Simulation summary

* bare Ru(0001) slab, reaction Ru(EtCp)2 → C14H17Ru* + H* (by C-H scission; Ru(EtCp)2 = bis(ethylcyclopentadienyl)ruthenium) at a full inhibitor layer of benzenethiol (bound by PhSH → C6H5* + S* + ½ H2; 1.9 per nm²), supercell area of 1.57 nm²: optB88-vdW//r²SCAN+rVV10 (remark: not checked against measurements; an unconfirmed saddle; the inhibitors move aside, over an unknown barrier) transition-state energy (relative to the separated reactants) 1.91 eV, activation barrier (from the adsorbed state) 2.92 eV, shift of the transition-state energy by the inhibitor (inhibited less uninhibited surface, each at its best site) 3.58 eV
* a-SiO2 slab with 4.1 surface OH per nm², reaction [C2H3O2]* + Ru(acac)2(CO)2 → [C2H3O2]Ru(acac)2(CO)* + CO (Ru(acac)2(CO)2 = bis(acetylacetonato)dicarbonylruthenium) at a full inhibitor layer of acetic acid (bound by AcOH + OH* → C2H3O2* + H2O; 3.4 per nm²), supercell area of 1.45 nm²: rev-vdW-DF2//r²SCAN+rVV10 (remark: not checked against measurements; an unconfirmed saddle; one patch of a glass that a learned potential made; the slab has a lower form) transition-state energy (relative to the separated reactants) 1.44 eV
* a-Si3N4 slab terminated by NH2 (4.3 nm⁻²) and NH (4.3 nm⁻²), reaction N-H* + Ru(tmm)(CO)3 → N-Ru(CO)3(tmm·H)* (Ru(tmm)(CO)3 = tricarbonyl(trimethylenemethane)ruthenium) at a full inhibitor layer of butyltrihydroxysilane (bound by Si(nBu)(OH)3 + NH2* → SiC4H11O3* + NH3; 3.4 per nm²), supercell area of 1.16 nm²: optB88-vdW//r²SCAN+rVV10 (remark: not checked against measurements; from a constrained structure, not a true saddle; its edge-sharing tetrahedra may be unusually reactive; one patch of a glass that a learned potential made; the slab has a lower form) transition-state energy (relative to the separated reactants) 3.76 eV, activation barrier (from the adsorbed state) 4.48 eV, shift of the transition-state energy by the inhibitor (inhibited less uninhibited surface, each at its best site) 3.63 eV
* a-HfO2 slab with 6.7 surface OH per nm², reaction [C5H13O2Si]* + Hf(NEtMe)4 → NEtMe* + [C5H13O2Si]Hf(NEtMe)3* (Hf(NEtMe)4 = tetrakis(ethylmethylamido)hafnium) at a full inhibitor layer of trimethoxy(propyl)silane (bound by Si(nPr)(OMe)3 + H* → SiC5H13O2* + CH4O; 2.5 per nm²), supercell area of 1.19 nm²: r²SCAN+rVV10 (remark: not checked against measurements; from a constrained structure, not a true saddle; one patch of a glass that a learned potential made) transition-state energy (relative to the separated reactants) 1.70 eV, activation barrier (from the adsorbed state) 2.45 eV